With r²SCAN, we obtain for BaLa2F8 (P4/mmm, no. 123) a number of 5p electrons per barium atom in filled states of 5.9, a band center ε_5p − E_VBM of occupied Ba states of -8.37 eV, a number of 5d electrons per lanthanum atom in filled states of 0.9, a band center ε_5d − E_VBM of occupied La states of -1.86 eV, a number of 4f electrons per lanthanum atom in filled states of 0.2 and a band center ε_4f − E_VBM of occupied La states of -0.98 eV. With r2SCAN+U, we obtain for MgSc2MoO6 (P1, no. 1) a hole effective mass mh* at 11° to the [011] axis of 14 m_0, a hole effective mass mh* at 20° to the [110] axis of 19 m_0 and a hole effective mass mh* at 23° to the [101] axis of 20 m_0. Calculations on Rb2U2HfTe6 (C2/m) with r2SCAN+rVV10 yield a calculated Eg (with SOC) of 0.00 eV. With r²SCAN, we obtain for SrCu2S2 (Pnma, no. 62) a cell volume per atom of 18.0 A^3/atom. With r2SCAN+U shifted to the HSE06 gap, we obtain for NiTeO4 (Imma) a refractive index extrapolated to infinite wavelength of 1.91, an ε∞ of 3.65, a n(589 nm) of 1.96, a Δn(λ → ∞) of 0.101, a refractive-index anisotropy at 589 nm of 0.111 and a Vd of 28. Calculations on B-type Pm2O3 with r²SCAN yield a K/G of 2.42, a compressional wave velocity of 5.41 km s⁻¹, a transverse elastic wave velocity vt of 2.79 km s⁻¹, a mean sound velocity vm of 3.13 km s⁻¹, a Debye temperature of 374 K and a lower limit of lattice thermal conductivity of 0.99 W m-1 K-1. Calculations on Ba2RhZnN (P4/mmm) with r2SCAN+rVV10 yield an ε2^inter(0.5 eV) of 41, an ε2^inter(0.75 eV) of 23, an ε2^inter(1 eV) of 27, an ε2^inter(1.25 eV) of 19, an ε2^inter(1.5 eV) of 11 and an ε2^inter(2 eV) of 10. Calculations on Ti6AuIn (Pm-3) with r²SCAN yield an incompressibility of 125 GPa. With r²SCAN, we obtain for Ac5TlAl5 (P-6m2, no. 187) a N_6d(EF) of Ac in states/(eV·Ac atom) of 0.86, a N_5f(EF) of Ac in states/(eV·Ac atom) of 0.11, a N_6s(EF) of Tl in states/(eV·Tl atom) of 0.030, a N_6p(EF) of Tl in states/(eV·Tl atom) of 0.22 and a N_3p(EF) of Al in states/(eV·Al atom) of 0.28. With r²SCAN, we obtain for SrPtSi3 (I4mm, no. 107) an ε2^inter(0.5 eV) of 47, an ε2^inter(0.75 eV) of 48, an ε2^inter(1 eV) of 37, an ε2^inter(1.25 eV) of 33, an ε2^inter(1.5 eV) of 21 and an ε2^inter(2 eV) of 11. Calculations on C30H32N2O8 (P-1, no. 2) with r2SCAN+rVV10 yield a ⟨V_Bader⟩(C) of 9.3 Å3, a ⟨V_Bader⟩(H) of 6.3 Å3, a ⟨V_Bader⟩(O) of 14.8 Å3 and a ⟨V_Bader⟩(N) of 13.8 Å3. Calculations on Li3Cu4NiO8 (C2/m, no. 12) with r2SCAN+U yield a ⟨V_Bader⟩(Li) of 3.0 Å3, a ⟨V_Bader⟩(Cu) of 8.7 Å3, a ⟨V_Bader⟩(Ni) of 7.5 Å3 and a ⟨V_Bader⟩(O) of 11.7 Å3. With HSE, we obtain for Cs2SrPbF6 (Fm-3m, no. 225) a calculated VBM–CBM gap of 6.15 eV. With r²SCAN, we obtain for Mg2OsH4 (Cmcm, no. 63) a distance between the nearest osmium and hydrogen atoms of 1.67 Å and a distance between the nearest magnesium and hydrogen atoms of 2.08 Å. Calculations on Nd3CoAlS7 (P63, no. 173) with r²SCAN yield a density-of-states mass of conduction electrons of 5.5 m_0, a CB effective density of states at 300 K of 3.2e+20 per cm³, an energy of the next same-spin conduction band above the lowest conduction band of 0.40 eV, a valence-band hole effective mass of 6.3 m_0, a hole DOS mass mdh of 5.2 m_0 and a valence band effective density of states Nv at 300 K of 3e+20 per cm³. Calculations on PaHBr2 (P63/mmc, no. 194) with r2SCAN+rVV10 yield an ε2^inter(0.5 eV) of 8.9, an ε2^inter(0.75 eV) of 8.8, an ε2^inter(1 eV) of 14, an ε2^inter(1.25 eV) of 7.1, an ε2^inter(1.5 eV) of 2.2 and an ε2^inter(2 eV) of 1.2.